Calculated properties

compound	case	functional	remark	result
vacancy of B beside a vacancy of N in free-standing monolayer h-BN	-	HSE06 hybrid DFT	such sites, shapes and spins missed their lab check	net spin moment (charge +1) 1 μB; net spin moment (charge 0) 0.0 μB; net spin moment (charge -1) 1 μB; net spin moment (charge -2) 0.0 μB
near-interface Al_In plus H in an a-HfO2/a-In3GaZn2O8 stack	depth in a-In3GaZn2O8 = 3.3 Å, relative to interface 1	HSE06 hybrid DFT	one site in one model; its depth differs with its charge	net spin moment (charge state +3) 0.00 μB
As DB (neighbors: 2 Ga, 1 In) with F added, close to the interface between Al2O3 and In0.5Ga0.5As(110)	depth 0.6 Å in In0.5Ga0.5As from interface 1, upper In0.5Ga0.5As(110)/Al2O3 interface	HSE06 hybrid DFT	one site in one model; the passivant doesn't stay bonded at the defect; the defect moves or rebonds away from this site	net spin moment (charge state -1) 1 μB; length of the F atom's shortest bond, to Al (charge state -1) 1.736 Å; intrinsic atomic orbital (IAO) charge of the F atom (charge state -1) -0.57 e; largest Hirshfeld spin of one atom, on As (charge state -1) 0.67 μB
Sn_Bi defect in a free-standing BiOCl monolayer	-	HSE06 hybrid DFT	such sites, shapes and spins missed their lab check	net spin moment (charge -1) 0.0 μB; distance from the Sn atom to its nearest neighbour, O (charge -1) 2.36 Å; Bader charge of the Sn atom (charge -1) 1.47 e
threefold-coordinated Si atom with one dangling bond and three Si neighbours, near the interface between HfO2 and Si(001)	depth 0.6 Å in the Si, upper (001) face against HfO2, interface 1	HSE06 hybrid DFT	one site in one model	net spin moment (charge state +1) 0.00 μB; length of the Si atom's shortest bond, to Si (charge state +1) 2.3 Å; intrinsic atomic orbital (IAO) charge of the Si atom (charge state +1) 0.21 e
added Cu atom in a-Si:H (H content 10 at.%)	total cell charge +1, mean over cells of the lowest-energy site	r2SCAN meta-GGA	a learned potential made the glass	net spin moment 0 μB
an O dangling bond (backed by one Al) near the interface of amorphous Al2O3 on monolayer MoS2	0.3 Å into the amorphous Al2O3 from interface 2	HSE06+D3(BJ)	one site in one model	net spin moment (charge state +1) 0.00 μB; length of the O atom's shortest bond, to S (charge state +1) 1.533 Å; intrinsic atomic orbital (IAO) charge of the O atom (charge state +1) -0.80 e
an O vacancy with added N near the interface of amorphous Al2O3 on amorphous InGaZn4O7	2.2 Å into the amorphous InGaZn4O7 from interface 1	HSE06 hybrid DFT	one site in one model	net spin moment (charge state +1) 2 μB; length of the N atom's shortest bond, to Zn (charge state +1) 2.013 Å; intrinsic atomic orbital (IAO) charge of the N atom (charge state +1) -0.89 e; largest Hirshfeld spin of one atom, on N (charge state +1) 1.40 μB
V_O + 2 H near the amorphous SiO2/amorphous InGaZnO4 interface, model 2	depth in a-InGaZnO4 = 0.5 Å, relative to interface 1	HSE06 hybrid DFT	one site in one model	net spin moment (charge state +2) 0.00 μB
H interstitial close to the Si(001)/Si2N2O interface	4.3 Å from interface 2 in a-Si2N2O, bonded to 1 N for q = +1 and to 2 Si for q = -1	HSE06 hybrid DFT	one site in one model; its depth differs with its charge	net spin moment (charge state -1) 0.00 μB; length of the H atom's shortest bond, to Si (charge state -1) 1.616 Å; intrinsic atomic orbital (IAO) charge of the H atom (charge state -1) -0.26 e
Cl on S's site beside a vacancy of S across the layer in free-standing monolayer 2H-MoS2	-	HSE06 hybrid DFT	such sites, shapes and spins missed their lab check	net spin moment (charge +1) 0.0 μB; distance from the Cl atom to its nearest neighbour, Mo (charge +1) 2.41 Å; Bader charge of the Cl atom (charge +1) -0.51 e; net spin moment (charge 0) 1 μB; distance from the Cl atom to its nearest neighbour, Mo (charge 0) 2.41 Å; Bader charge of the Cl atom (charge 0) -0.54 e
substrate-free 1L 2H-MoSe2 with one Pt adatom	-	HSE06 hybrid DFT	such sites, shapes and spins missed their lab check	net spin moment (charge +1) 1 μB; distance from the Pt atom to its nearest neighbour, Se (charge +1) 2.40 Å; height of the Pt atom above the sheet's outer atomic plane (charge +1) 1.26 Å; Bader charge of the Pt atom (charge +1) -0.02 e; net spin moment (charge 0) 0.0 μB; distance from the Pt atom to its nearest neighbour, Se (charge 0) 2.40 Å
As_2O≡Ga• centre near the interface of Al2O3 on Ga-terminated GaAs(001)	0.7 Å inside GaAs from interface 1, the cation-terminated top GaAs (001) surface capped by Al2O3	HSE06 hybrid DFT	one site in one model	net spin moment (charge state +1) 0.00 μB; length of the Ga atom's shortest bond, to O (charge state +1) 1.853 Å; intrinsic atomic orbital (IAO) charge of the Ga atom (charge state +1) 0.59 e
one B atom on ML h-BN (freestanding, no defects)	as landed	rev-vdW-DF2 on r²SCAN+rVV10 geometries	-	net spin moment 1 μB
an adatom of Ge on free-standing monolayer GeS (puckered)	-	HSE06 hybrid DFT	such sites, shapes and spins missed their lab check	net spin moment (charge +2) 0.0 μB; net spin moment (charge +1) 1 μB; net spin moment (charge 0) 0.0 μB; net spin moment (charge -1) 1 μB; net spin moment (charge -2) 0.0 μB
near-interface N vacancy in SiO2/Si3N4	layer: amorphous Si3N4, distance from interface 1: 4.6 Å, bonded atoms: 3 Si	HSE06 hybrid DFT	one site in one model	net spin moment (charge state -3) 0.00 μB; shortest distance across the vacancy, Si-Si (charge state -3) 2.17 Å
V_O–H complex near the a-Al2O3/a-InGaZnO4 interface	depth in a-InGaZnO4 = 6.6 Å, relative to interface 2	HSE06 hybrid DFT	one site in one model; the passivant doesn't stay bonded at the defect	net spin moment (charge state +1) 0.00 μB; length of the H atom's shortest bond, to O (charge state +1) 0.976 Å; intrinsic atomic orbital (IAO) charge of the H atom (charge state +1) 0.39 e
V_Ge near the fully strained Si0.75Ge0.25/Si(001) heterointerface	0.7 Å from interface 1 on the Si0.75Ge0.25 side, site with 4 Si neighbors	HSE06 hybrid DFT	one site in one model	net spin moment (charge state +2) 0.00 μB; shortest distance across the vacancy, Si-Si (charge state +2) 3.68 Å
one Ar atom on free-standing monolayer h-BN with a single B vacancy	in its physisorption well	r²SCAN+rVV10	-	net spin moment 1 μB; size of the largest atomic moment that opposes the main one (in its PAW sphere) 0.55 μB; size of the largest atomic moment (in its PAW sphere) 0.61 μB
V_O–H complex near the a-HfO2/a-SiO2 interface	depth in a-HfO2 = 1.2 Å, relative to interface 1	HSE06 hybrid DFT	one site in one model; the passivant doesn't stay bonded at the defect	net spin moment (charge state +3) 0.00 μB; length of the H atom's shortest bond, to O (charge state +3) 0.967 Å; intrinsic atomic orbital (IAO) charge of the H atom (charge state +3) 0.40 e
free-standing Janus WSSe ML (2H) containing O at one S site	-	HSE06 hybrid DFT	such sites, shapes and spins missed their lab check	net spin moment (charge 0) 0.0 μB; distance from the O atom to its nearest neighbour, W (charge 0) 2.06 Å; Bader charge of the O atom (charge 0) -1.15 e
a C dangling bond (backed by three Si) near the interface of nitrided SiO2 on 4H-SiC(11-20)	0.8 Å into the 4H-SiC from interface 1	HSE06 hybrid DFT	one site in one model	net spin moment (charge state 0) 1 μB; length of the C atom's shortest bond, to Si (charge state 0) 1.838 Å; intrinsic atomic orbital (IAO) charge of the C atom (charge state 0) -0.87 e; largest Hirshfeld spin of one atom, on C (charge state 0) 0.61 μB
free-standing 1T-PtSe2 monolayer with Cu at the Pt site	-	HSE06 hybrid DFT	the spin is unsure; such sites, shapes and spins missed their lab check	net spin moment (charge +1) 2 μB
Re on Hf's site beside a vacancy of S in free-standing monolayer 1T-HfS2	-	HSE06 hybrid DFT	such sites, shapes and spins missed their lab check	net spin moment (charge +2) 3 μB; distance from the Re atom to its nearest neighbour, S (charge +2) 2.27 Å; Bader charge of the Re atom (charge +2) 1.30 e; net spin moment (charge +1) 2 μB; distance from the Re atom to its nearest neighbour, S (charge +1) 2.32 Å; Bader charge of the Re atom (charge +1) 1.09 e
an O vacancy with added H near the interface of amorphous HfO2 on amorphous InGa3Zn2O8	1.4 Å into the amorphous InGa3Zn2O8 from interface 1	HSE06 hybrid DFT	one site in one model; the passivant doesn't stay bonded at the defect; its depth differs with its charge	net spin moment (charge state +3) 0.00 μB; length of the H atom's shortest bond, to O (charge state +3) 0.987 Å; intrinsic atomic orbital (IAO) charge of the H atom (charge state +3) 0.36 e
interstitial H atom in the vicinity of the a-HfO2/a-In2O3 interface	0.5 Å from interface 2 in a-HfO2, bonded to 1 O for q = +1 and to 2 In for q = -1	HSE06 hybrid DFT	one site in one model; its depth differs with its charge	net spin moment (charge state +1) 0.00 μB; length of the H atom's shortest bond, to O (charge state +1) 0.997 Å; intrinsic atomic orbital (IAO) charge of the H atom (charge state +1) 0.35 e
substrate-free 1L 2H-WS2 with one Mo adatom	-	HSE06 hybrid DFT	the same atoms are lower as another defect; such sites, shapes and spins missed their lab check	net spin moment (charge +1) 5 μB; distance from the Mo atom to its nearest neighbour, S (charge +1) 2.57 Å; height of the Mo atom above the sheet's outer atomic plane (charge +1) 1.77 Å; Bader charge of the Mo atom (charge +1) 0.85 e; net spin moment (charge 0) 6 μB; distance from the Mo atom to its nearest neighbour, S (charge 0) 2.78 Å
Si dangling bond (backed by three Si) near the interface of SiO2 on Si(001) under 1.5% biaxial tension	d_int = 0.9 Å (in Si, from interface #2)	HSE06 hybrid DFT	one site in one model	net spin moment (charge state 0) 1 μB; length of the Si atom's shortest bond, to Si (charge state 0) 2.368 Å; intrinsic atomic orbital (IAO) charge of the Si atom (charge state 0) -0.02 e; largest Hirshfeld spin of one atom, on Si (charge state 0) 0.57 μB
V_O–N complex near the a-Al2O3/a-SiO2 interface	depth in a-Al2O3 = 1.2 Å, relative to interface 1	HSE06 hybrid DFT	one site in one model	net spin moment (charge state +3) 0.00 μB; length of the N atom's shortest bond, to O (charge state +3) 1.255 Å; intrinsic atomic orbital (IAO) charge of the N atom (charge state +3) -0.10 e
Ge dangling bond (backed by two Ge and one O) with P in place of the Ge near the interface of HfO2 on Ge(001)	depth 0.3 Å in the Ge, lower (001) face against HfO2, interface 2	HSE06 hybrid DFT	one site in one model	net spin moment (charge state -1) 1 μB; length of the P atom's shortest bond, to Ge (charge state -1) 2.337 Å; intrinsic atomic orbital (IAO) charge of the P atom (charge state -1) 0.03 e; largest Hirshfeld spin of one atom, on P (charge state -1) 0.70 μB
O vacancy in the vicinity of the a-In3GaZn2O8/a-Al2O3 interface	layer: amorphous In3GaZn2O8, distance from interface 2: 4.2 Å, bonded atoms: 3 In	HSE06 hybrid DFT	one site in one model; the defect moves or rebonds away from this site	net spin moment (charge state +2) 0.00 μB; shortest distance across the vacancy, In-In (charge state +2) 3.29 Å
a Se vacancy with added H near the interface of amorphous HfO2 on monolayer WSe2	1.6 Å into the monolayer WSe2 from interface 1	HSE06+D3(BJ)	one site in one model	net spin moment (charge state -3) 0.00 μB; length of the H atom's shortest bond, to W (charge state -3) 1.721 Å; intrinsic atomic orbital (IAO) charge of the H atom (charge state -3) -0.21 e